First-principles data

Within r2SCAN+rVV10, the (010) surface plane of monoclinic CoBi3 (P21/c, monoclinic) (outermost layer Bi, subsurface 2 Bi) is found to have a local magnetic moment of the topmost Co atoms of 0.63 μ_B.

Within r2SCAN+U, the (010) surface plane of orthorhombic FeAlF5 (Immm, orthorhombic) (outermost layer F, subsurface FeAlF3) is found to have a local magnetic moment of the topmost Fe atoms of 3.38 μ_B.

Within DFT-r2SCAN, the (001) surface plane of ThCr2Si2-type LaCo2Si2 (outermost layer half a plane of La, subsurface Si) is found to have a local magnetic moment of the topmost Co atoms of 0.88 μ_B.

The (100) surface plane of tetragonal Co3Ga2Al (P4/mmm, tetragonal) (outermost layer half a plane of Ga2Al, subsurface 3 Co) was studied in DFT-r2SCAN, where its local magnetic moment of the topmost Co atoms equals 1.05 μ_B.

Within DFT-r2SCAN, the (110) surface of Tb2CuGe4O12 (P-1) (ending in O over GeO, O and O) (remark: 4f moments left out) is found to have a local magnetic moment of the topmost Cu atoms of 0.68 μ_B.

Within DFT-r2SCAN, the (001) surface plane of orthorhombic SrCuO2 (Cmcm, orthorhombic) (outermost layer SrCuO2, subsurface SrCuO2) is found to have a local magnetic moment of the topmost Cu atoms of 0.40 μ_B.

The (010) surface plane of monoclinic Sr2SnVO6 (P21/c, monoclinic) (outermost layer O, subsurface O and Sr2SnVO2) was studied in r2SCAN+U, where its local magnetic moment of the topmost V atoms equals 0.71 μ_B.

The (11-20) surface plane of rhombohedral Ca3NiMnO6 (R-3c, rhombohedral) (outermost layer 2 Ca, subsurface 2 O) was studied in r2SCAN+U, where its local magnetic moment of the topmost Ni atoms equals 1.65 μ_B and its local magnetic moment of the topmost Mn atoms equals 2.56 μ_B.

Within r2SCAN+rVV10, the (131) surface plane of monoclinic MnSn5Se6 (C2/m, monoclinic) (outermost layer Se, subsurface MnSn5Se4) is found to have a local magnetic moment of the topmost Mn atoms of 4.32 μ_B.

The (110) surface plane of orthorhombic CaCo2Ga3 (Cmcm, orthorhombic) (outermost layer Ga, subsurface Ca) was studied in DFT-r2SCAN, where its local magnetic moment of the topmost Co atoms equals 1.42 μ_B.

Within DFT-r2SCAN, the (001) surface plane of monoclinic Y4Co4Ga (C2/m, monoclinic) (outermost layer YCo, subsurface Y) is found to have a local magnetic moment of the topmost Co atoms of 1.52 μ_B.

The (011) surface plane of wilhelmkleinite (ZnFe2(AsO4)2(OH)2) (outermost layer 0.5 H (out of OH), subsurface half a plane of O, half a plane of Zn, half a plane of O, OH0.5 (out of OH), FeO, H, O, O, As, O, O, O, Fe and O) was studied in r2SCAN+U, where its local magnetic moment of the topmost Fe atoms equals 3.80 μ_B.

The (0001) surface of FeCrO3 (R-3) (ending in Fe over 3 O) was studied in r2SCAN+U, where its local magnetic moment of the topmost Fe atoms equals 3.54 μ_B and its local magnetic moment of the topmost Cr atoms equals 2.25 μ_B.

Within DFT-r2SCAN, the (101) surface plane of tongbaite (Cr3C2) (outermost layer C, subsurface Cr, Cr and CrC) is found to have a local magnetic moment of the topmost Cr atoms of 1.55 μ_B.

Within r2SCAN+rVV10, the (001) surface of CsEuBr3 (Pnma) (ending in 2 Br over Br) is found to have a local magnetic moment of the topmost Eu atoms of 6.88 μ_B.

The (011) surface plane of orthorhombic Co2FeO4 (Imma, orthorhombic) (outermost layer half a plane of Fe, subsurface Co) was studied in r2SCAN+U, where its local magnetic moment of the topmost Fe atoms equals 3.18 μ_B and its local magnetic moment of the topmost Co atoms equals 2.48 μ_B.

The (010) surface plane of monoclinic Sr2Co(PO4)2 (P21/c, monoclinic) (outermost layer Sr, subsurface O) was studied in r2SCAN+U, where its local magnetic moment of the topmost Co atoms equals 2.55 μ_B.

Within DFT-r2SCAN, the (10-10) surface plane of hexagonal Zr6MnSe2 (P-62m, hexagonal) (outermost layer Zr, subsurface Se, Zr and Zr2Mn) is found to have a local magnetic moment of the topmost Mn atoms of 2.49 μ_B.

The (11-20) surface plane of black dioptase (CuSiO3) (outermost layer 2 O, subsurface Si) was studied in DFT-r2SCAN, where its local magnetic moment of the topmost Cu atoms equals 0.20 μ_B.

The (01-12) surface of GaCr(BO3)2 (R-3) (ending in half a plane of O over half a plane of B2O2, half a plane of O and GaCr) was studied in r2SCAN+U, where its local magnetic moment of the topmost Cr atoms equals 2.38 μ_B.

The (100) surface plane of orthorhombic DyCrB4 (Pbam, orthorhombic) (outermost layer B (out of DyCrB2), subsurface B, DyCrB (out of DyCrB2) and B) was studied in DFT-r2SCAN (remark: 4f moments left out), where its local magnetic moment of the topmost Cr atoms equals 1.20 μ_B.

Within DFT-r2SCAN, the (110) surface plane of tetragonal Cr3SnN (P-4m2, tetragonal) (outermost layer half a plane of Cr, subsurface CrSnN) is found to have a local magnetic moment of the topmost Cr atoms of 3.00 μ_B.

Within DFT-r2SCAN, the (10-1) surface of Cu5V2O10 (P21/c) (ending in O over O, O, Cu, CuO and O) is found to have a local magnetic moment of the topmost Cu atoms of 0.52 μ_B.

The (012) surface plane of triclinic SrAg2BiF8 (P-1, triclinic) (outermost layer F, subsurface F, F and F) was studied in DFT-r2SCAN, where its local magnetic moment of the topmost Ag atoms equals 0.03 μ_B.

Within DFT-r2SCAN, the (001) surface plane of triclinic Ca2FeRhO6 (P-1, triclinic) (outermost layer half a plane of Fe, subsurface O) is found to have a local magnetic moment of the topmost Fe atoms of 3.29 μ_B and a local magnetic moment of the topmost Rh atoms of 0.82 μ_B.

The (001) surface plane of monoclinic SrV(AsO4)2 (C2/m, monoclinic) (outermost layer half a plane of Sr, subsurface O) was studied in r2SCAN+U, where its local magnetic moment of the topmost V atoms equals 0.79 μ_B.

The (001) surface plane of tetragonal Cu3FeS4 (I-42m, tetragonal) (outermost layer half a plane of Cu, subsurface 2 S) was studied in DFT-r2SCAN, where its local magnetic moment of the topmost Fe atoms equals 3.10 μ_B.

The (01-12) surface plane of rhombohedral KIrF6 (R-3, rhombohedral) (outermost layer F, subsurface F) was studied in DFT-r2SCAN, where its local magnetic moment of the topmost Ir atoms equals 0.88 μ_B.

Within r2SCAN+rVV10, the (100) surface plane of monoclinic MnGeS4 (C2/m, monoclinic) (outermost layer 2 S, subsurface MnGe) is found to have a local magnetic moment of the topmost Mn atoms of 2.97 μ_B.

Within r2SCAN+U+rVV10, the (011) surface plane of triclinic CoC8O4F4·4H2O (P-1, triclinic) (outermost layer F, subsurface H) is found to have a local magnetic moment of the topmost Co atoms of 2.63 μ_B.

Within r2SCAN+rVV10, the (100) surface plane of triclinic FeC6H2O4N2·2H2O (P-1, triclinic) (outermost layer H (out of H2O), subsurface HO (out of H2O) and O) is found to have a local magnetic moment of the topmost Fe atoms of 3.61 μ_B.

Within DFT-r2SCAN, the (10-11) surface of MnAl2Si (P63/mmc) (ending in Al over AlSi) is found to have a local magnetic moment of the topmost Mn atoms of 3.03 μ_B.